DFT results

Crystal; Space group; Theory; net magnetic moment μ [μB/atom]
silver copper indium telluride AgCuIn2Te4; No. 121; r²SCAN+rVV10; 0.00